Computed values

Task: estimate the r2SCAN+rVV10 result for CsRbTiTe3 (C2/m).
Answer: energy above the convex hull 18 meV atom⁻¹, cohesive energy 3.45 eV per atom, D_calc 4.18 g/cc and ΔHf (incl. SOC) -1.102 eV per atom

Task: estimate the r2SCAN+U result for Cu6FeO8 (Fm-3m).
Answer: λ at the reflectance dip 420 nm and reflectance at the dip 19 %

Task: estimate the r2SCAN result for Sr2Pt3Sn4Ge (P-4m2).
Answer: electronic DOS at the Fermi energy 0.37 per eV per atom

Q: What does r2SCAN+rVV10 give for Ra4Fe2S4I5 (I4/m)?
A: The minimum iron–sulfur bond distance d_min is 2.27 Å, the minimum radium–sulfur bond distance d_min is 3.28 Å and the minimum radium–iodine bond distance d_min is 3.62 Å.

Q: What does r2SCAN give for Pb5Zr4TiO15 (P1)?
A: The energy separation between the two highest valence bands is 0.07 eV.

Q: What does r2SCAN give for Sc2Ru5B2As (P4/mbm)?
A: The interband ε2 averaged over 800–2500 nm is 28.

Q: What does r2SCAN+rVV10 give for NbOI2Cl (C2)?
A: The energy separation between the two highest valence bands is 0.05 eV.

Task: estimate the r2SCAN result for RbSbO(OH)4 (P-1).
Answer: electric field gradient Vzz at Rb -1.18 ×10²¹ V/m², EFG asymmetry (Rb) 0.53, unsigned quadrupole coupling constant (QCC) of Rb 3.80 MHz, highest NQR transition frequency for Rb 1.99 MHz, electric field gradient Vzz at Sb 5.36 ×10²¹ V/m² and EFG asymmetry (Sb) 0.84

Q: What does r2SCAN give for Na4MgF6 (R-3c)?
A: The energy above the convex hull is 52 meV atom⁻¹, the cohesive energy is 4.18 eV per atom and the D_calc is 2.88 g/cc.

Q: What does r2SCAN give for Mg4PtCu2 (R-3m)?
A: The PDOS(EF) of platinum 5d orbitals per eV per atom of Pt is 0.14 and the PDOS(EF) of copper 3d orbitals per eV per atom of Cu is 0.048.

Task: estimate the r2SCAN result for ZrPd3 (P63/mmc).
Answer: elastic shear modulus 69.9 GPa, elastic modulus (E) 186 GPa, Poisson ratio 0.33, D_calc 10.6 g/cc, hydrostatic bulk modulus 185 GPa and AU 0.48

Q: What does r2SCAN give for Sc3ZrCo (C2/m)?
A: The electric field gradient Vzz at Zr is 2.50 ×10²¹ V/m², the EFG asymmetry (Zr) is 0.42, the unsigned quadrupole coupling constant (QCC) of Zr is 10.6 MHz, the highest NQR transition frequency for Zr is 3.08 MHz, the electric field gradient Vzz at Co is -1.20 ×10²¹ V/m² and the EFG asymmetry (Co) is 0.60.

Q: What does r2SCAN+rVV10 give for CeGdO2I2 (P4mm)?
A: The density of states effective mass for electrons is 3.9 mₑ, the electron effective density of states (Nc) at 300 K is 1.9e+20 cm⁻³, the splitting between the lowest CB and the next like-spin CB is 0.20 eV, the valence band DOS mass is 23 mₑ, the effective DOS Nv (T = 300 K) is 2.8e+21 cm⁻³ and the energy offset ΔE to the next same-spin valence band is 2.30 eV.

Task: estimate the r2SCAN result for HfZr2NiIr2Ga3 (Amm2).
Answer: elastic shear modulus 69.2 GPa, elastic modulus (E) 183 GPa, Poisson ratio 0.32, D_calc 11.3 g/cc, hydrostatic bulk modulus 168 GPa and AU 2.1

Task: estimate the r2SCAN result for Zn4B6O12Se (I-43m).
Answer: density of states effective mass for electrons 0.48 mₑ, electron effective density of states (Nc) at 300 K 8.3e+18 cm⁻³, splitting between the lowest and second-lowest conduction bands 1.94 eV, hole effective mass 4.0 mₑ, valence band DOS mass 9.8 mₑ and effective DOS Nv (T = 300 K) 7.7e+20 cm⁻³

Q: What does r2SCAN give for Ni4Cu5 (I4/mmm)?
A: The formation enthalpy is 0.04 eV per atom.

Q: What does r2SCAN give for Ti5NbAl6 (Immm)?
A: The logarithmic volume derivative of the magnetic moment is 8.78 and the hydrostatic bulk modulus is 120 GPa.

Task: estimate the r2SCAN result for CaIr2O6 (P-31m).
Answer: mean Bader atomic volume of calcium 12.3 Å^3, mean Bader atomic volume of iridium 11.6 Å^3 and mean Bader atomic volume of oxygen 13.4 Å^3

Task: estimate the r2SCAN result for YTh3P4 (Pm-3m).
Answer: ħω_p 5.05 eV, square root of the mean-square Fermi velocity 7.44 ×10⁵ m/s and λ × ρ0 14.5 ×10⁻¹⁶ Ω m²

Q: What does r2SCAN give for Ca3Ag8Au (R3m)?
A: The first-neighbor distance r(Ag–Ag) is 2.78 Å, the minimum calcium–silver bond distance d_min is 3.11 Å and the minimum silver–gold bond distance d_min is 3.16 Å.

Q: What does r2SCAN give for Hf6RhTe2 (P-62m)?
A: The reflectance at 450 nm is 50 %, the reflectance at 550 nm is 52 %, the reflectance at 633 nm is 56 % and the reflectance at 650 nm is 58 %.

Q: What does r2SCAN+U give for Li3Mn4PaO12 (Im-3)?
A: The minimum manganese–oxygen bond distance d_min is 1.89 Å, the minimum lithium–oxygen bond distance d_min is 2.02 Å and the minimum protactinium–oxygen bond distance d_min is 2.45 Å.

Q: What does r2SCAN give for W3B2 (P4/mbm)?
A: The electronic DOS at the Fermi energy is 0.40 per eV per atom.

Task: estimate the r2SCAN result for Sr2Zn3Ge (Pmm2).
Answer: mean net atomic charge of Sr from Bader analysis 1.38 e, mean net atomic charge of Zn from Bader analysis -0.52 e and mean net atomic charge of Ge from Bader analysis -1.20 e

Task: estimate the r2SCAN+U+rVV10 result for Mo3SCl7 (P3m1).
Answer: density of states effective mass for electrons 3.8 mₑ, electron effective density of states (Nc) at 300 K 1.8e+20 cm⁻³, splitting between the lowest CB and the next like-spin CB 0.17 eV, exchange splitting between the conduction band minima of the two spin channels 0.02 eV, hole effective mass 1.9 mₑ and valence band DOS mass 1.2 mₑ

Task: estimate the r2SCAN result for Fr2NaRh3F12 (R-3m).
Answer: electric field gradient Vzz at Rh -11.8 ×10²¹ V/m² and EFG asymmetry (Rh) 0.01

Task: estimate the r2SCAN+U result for FeAl2(PO4)3 (P1).
Answer: m*h (5° off [1−10]) 13 mₑ

Q: What does r2SCAN give for GdAu2Si2 (I4/mmm)?
A: The DOS at the Fermi level (SOC included) is 0.24 per eV per atom.

Task: estimate the r2SCAN+rVV10 result for Na4Y3NpTe8 (R-3m).
Answer: maximum local spin magnetic moment μ_spin within a sphere 3.83 μ_B

Q: What does r2SCAN with spin–orbit coupling give for Mg3(PO4)2 (P-1)?
A: The spin-splitting energy ΔE (VB) is 0.00 meV, the valence-band linear Rashba/Dresselhaus spin-splitting coefficient is 0.00 eV Å, the CB spin splitting is 0.00 meV and the k-linear conduction-band spin-splitting coefficient is 0.00 eV Å.

Task: estimate the r2SCAN result for Pr(OH)3 (P63/m).
Answer: single-crystal elastic constant C11 100 GPa, single-crystal elastic constant C12 41.4 GPa, single-crystal elastic constant C13 50.1 GPa, single-crystal elastic constant C33 155 GPa and single-crystal elastic constant C44 16.0 GPa

Q: What does r2SCAN give for Y8CuAg2 (C2/m)?
A: The V/N is 27.5 Å3/atom.